{"formula": "LaCu2Ga", "sg": "P63/mmc", "xc": "HSE06", "remark": "doubtful: it includes the strain energy of another functional's geometry", "formation enthalpy [eV atom⁻¹]": -0.37}
{"formula": "β-ZnB4O7", "xc": "SevenNet-0 (machine-learned potential)", "formation enthalpy [eV atom⁻¹]": -2.28}
{"formula": "Cd3HgS4", "sg": "Pmm2, orthorhombic", "xc": "HSE06", "formation enthalpy [eV atom⁻¹]": -0.61}
{"formula": "Ag2S3", "sg": "R-3m", "xc": "RPA@r²SCAN", "formation enthalpy [eV atom⁻¹]": 0.21}
{"formula": "LaFeCN", "sg": "P4/nmm, tetragonal", "xc": "MS2", "remark": "doubtful: it includes the strain energy of another functional's geometry", "formation enthalpy [eV atom⁻¹]": -0.52}
{"formula": "MoNi2Cu", "sg": "P4/mmm, tetragonal", "xc": "RPA@r²SCAN", "formation enthalpy [eV atom⁻¹]": 0.01}
{"formula": "MoSnPt3Se10", "sg": "P3m1, trigonal", "xc": "rVV10", "formation enthalpy [eV atom⁻¹]": -0.30}
{"formula": "Ta3In2Te6", "sg": "R32, rhombohedral", "xc": "HSE06", "formation enthalpy [eV atom⁻¹]": -0.38}